Calculated properties

Crystal  Space group  Case  Method  Remark  Result
Chevrel-phase Mo3Te4  -  B substitutional on Te (3-fold site), 1 out of 16  DFT-HSE06  -  theoretical E_LUMO − E_HOMO 0.000 eV
Ca2FeSbO6  P21/c  neutral Ca vacancy, calculated in a cell of 40 atoms  DFT-r2SCAN  not the ground state  theoretical E_LUMO − E_HOMO 0.212 eV
Cs4Re6Se13  C2/c  Os substitutional on Re (site 2 of 3), 1 out of 12  DFT-PBEsol  -  theoretical E_LUMO − E_HOMO 0.148 eV
ordered InP0.375As0.25Sb0.375  Cm  S substitutional on P (site 1 of 3), 1 out of 9  DFT-r2SCAN  -  theoretical E_LUMO − E_HOMO 0.000 eV
cadmium ferrite (CdFe2O4)  I41/amd  -  BLYP  -  theoretical E_LUMO − E_HOMO 0.040 eV
BaTi2Nb2O6  P4/mmm  neutral Nb vacancy, calculated in a cell of 33 atoms  DFT-HSE06  -  theoretical E_LUMO − E_HOMO 0.000 eV
Cu2HgSnTe4  I-42m  W substituting for Hg, 1 in 4  DFT-PBEsol  doubtful: the cell isn't fully relaxed  theoretical E_LUMO − E_HOMO 0.000 eV
ferroelectric lithium tantalate  R3c  Se substitutional on Li, 1 out of 8  DD-RSH-CAM  -  theoretical E_LUMO − E_HOMO 0.000 eV; M_tot per cell 1 Bohr magnetons; largest local magnetic moment (spin contribution) 0.414 Bohr magnetons
ordered NiSe1.5S0.5  -  neutral Se-on-Ni antisite (next to 2 S and 4 Se) in a sheet, calculated in a cell of 36 atoms  WC  -  theoretical E_LUMO − E_HOMO 0.192 eV
K2CuP  Cmcm  Ni substitutional on Cu, 1 out of 8  WC  -  theoretical E_LUMO − E_HOMO 0.000 eV
Y2CS  R-3m  N substitutional on C, 1 out of 7  MS-PBEl  -  theoretical E_LUMO − E_HOMO 0.000 eV
BaAg2F8  I422  Zn substituting for Ag, 1 in 6  DFT-r2SCAN  -  theoretical E_LUMO − E_HOMO 0.622 eV
Cd2HgZn2Te5  Cm  In substituting for Cd (site 1 of 2), 1 in 6  DFT-PBEsol  -  theoretical E_LUMO − E_HOMO 0.000 eV
InGa5P3As3  P3m1  Pb substitutional on In, 1 out of 4  DFT-r2SCAN  -  theoretical E_LUMO − E_HOMO 0.000 eV
B1 yttrium nitride  -  -  DFT (LDA)  -  theoretical E_LUMO − E_HOMO 0.056 eV
Mo3S4  R-3  V substituting for Mo, 1 in 12  DFT-r2SCAN  doubtful: the moment doesn't fit the electron count, so bands are partly filled on this k-mesh  theoretical E_LUMO − E_HOMO 0.000 eV
ordered In0.375Ga0.125Al0.5N  P3m1  neutral Li interstitial, calculated in a cell of 48 atoms  DFT (LDA)  -  theoretical E_LUMO − E_HOMO 0.000 eV
InGa5As4Sb2  Pmm2  Ge substitutional on Ga (site 3 of 5), 1 out of 10  DFT-HSE06  -  theoretical E_LUMO − E_HOMO 0.000 eV
sodium ferrite (NaFeO2)  Pc  Mn substitutional on Fe, 1 out of 8  DFT-r2SCAN  -  theoretical E_LUMO − E_HOMO 0.803 eV
ZrPdSi  Pnma  Cu substituting for Pd, 25% Cu  DFT (LDA)  -  theoretical E_LUMO − E_HOMO 0.000 eV
Sb4Te3  R-3m  Hf substituting for Sb (6-fold site), 1 in 16  DFT-r2SCAN  -  theoretical E_LUMO − E_HOMO 0.000 eV
fergusonite lanthanum niobate  C2/c  Mo substitutional on La, 1 out of 4  DFT-HSE06  -  theoretical E_LUMO − E_HOMO 2.650 eV; M_tot per cell 3 Bohr magnetons
ordered In0.25Al0.75P0.5As0.5  P-4m2  Si substitutional on Al (next to 2 As and 2 P), 1 out of 12  DFT-HSE06  -  theoretical E_LUMO − E_HOMO 0.000 eV
GeSi2  Pmna  neutral Ge interstitial, 24-atom cell  AK13  -  theoretical E_LUMO − E_HOMO 0.000 eV